Simulation summary

DFT (r2SCAN) predicts that Nb3MoGa2C2 in #156 has an ε1 at 633 nm of 8.8 and an imaginary part of the dielectric constant at a wavelength of 633 nm of 17.
r²SCAN+U shifted to the HSE06 gap gives YMnGaO5 in #55 a na(589 nm) of 2.14, a b-axis refractive index at 589 nm of 2.29 and a nc(589 nm) of 2.25.
DFT (r2SCAN) gives Na2CdPuS4 in #10 an abs(m_spin) on Pu (SOC) of 3.76 Bohr magnetons.
DFT (r2SCAN) gives CoPdGe2 in #26 a N_3d(EF) of Co in states/(eV·Co atom) of 0.26, a N_4d(EF) of Pd in states/(eV·Pd atom) of 0.065, a N_4s(EF) of Ge in states/(eV·Ge atom) of 0.018 and a N_4p(EF) of Ge in states/(eV·Ge atom) of 0.10.
r²SCAN+rVV10 predicts that Ba3LaS4 in #65 has a principal EFG component Vzz at the La site of 2.76 ×10²¹ V/m², an asymmetry parameter η of the La EFG tensor of 0.50, an absolute value of the nuclear quadrupole coupling constant of lanthanum of 13.7 MHz and a position of the highest-frequency peak in the lanthanum NQR spectrum of 2.87 MHz.
DFT (r2SCAN) predicts that LaZn2Ga4 in #65 has an interband imaginary permittivity ε″ at 0.5 eV of 108, an interband imaginary permittivity ε″ at 0.75 eV of 76, an interband imaginary permittivity ε″ at 1 eV of 52, an interband imaginary permittivity ε″ at 1.25 eV of 42, an interband imaginary permittivity ε″ at 1.5 eV of 37 and an interband imaginary permittivity ε″ at 2 eV of 21.
hybrid DFT (HSE06) predicts that HfVAt6 in #162 has a calculated Eg (direct) of 2.33 eV and a bandgap calculated with spin–orbit coupling (SOC) of 1.71 eV.
r²SCAN+U shifted to the HSE06 gap gives Sr2MnNbO6 in #87 a long-wavelength index of refraction of 2.17, a clamped-ion dielectric permittivity ε(∞) of 4.72, a refractive index n (λ = 589 nm) of 2.31, a zero-frequency electronic birefringence Δn(0) of 0.014, a Δn(589 nm) of 0.112 and an absorption threshold for vertical transitions at α = 1 μm⁻¹ of 2.37 eV.
DFT (r2SCAN) predicts that RbK3Cd2Sn2 in Pm has an avg. Bader charge (Rb) of 0.70 e, an avg. Bader charge (K) of 0.74 e, an avg. Bader charge (Cd) of -0.31 e and an avg. Bader charge (Sn) of -1.14 e.
r²SCAN+rVV10 predicts that Nb3SeICl6 in #156 has a CBM effective mass of 3.70 mₑ.
DFT (r2SCAN) gives ScTa4B6 in #65 an average volume of scandium atoms by Bader partitioning of 8.7 Å3, an average volume of tantalum atoms by Bader partitioning of 13.1 Å3 and an average volume of boron atoms by Bader partitioning of 9.7 Å3.
DFT (r2SCAN) predicts that Pb2YAlS5 in #36 has an average volume of lead atoms by Bader partitioning of 24.8 Å3, an average volume of yttrium atoms by Bader partitioning of 14.3 Å3, an average volume of aluminum atoms by Bader partitioning of 5.3 Å3 and an average volume of sulfur atoms by Bader partitioning of 30.1 Å3.
r²SCAN+rVV10 shifted to the HSE06 gap gives KNaTl2Cl8 in I-4 a long-wavelength index of refraction of 1.83, a clamped-ion dielectric permittivity ε(∞) of 3.37, a refractive index n (λ = 589 nm) of 1.90, a zero-frequency electronic birefringence Δn(0) of 0.050, a Δn(589 nm) of 0.057 and an Abbe number of 16.
DFT (r2SCAN) predicts that Sr2Ni4ZnGe3 in #115 has an average volume of strontium atoms by Bader partitioning of 17.1 Å3, an average volume of nickel atoms by Bader partitioning of 15.8 Å3, an average volume of zinc atoms by Bader partitioning of 15.4 Å3 and an average volume of germanium atoms by Bader partitioning of 19.7 Å3.
DFT (r2SCAN) gives Rh5Pd2Pt5 in #12 a bandgap calculated with spin–orbit coupling (SOC) of 0.00 eV.
DFT (r2SCAN) predicts that tricopper silicide in #12 has a plasma energy of 7.36 eV, a square root of the mean-square Fermi velocity of 10.1 ×10⁵ m/s, a ρλ of 9.52 ×10⁻¹⁶ Ω m², an ωp,min of 6.71 eV, a max. plasma freq. of 7.66 eV and a product of resistivity and electron mean free path along the most favourable axis of 8.67 ×10⁻¹⁶ Ω m².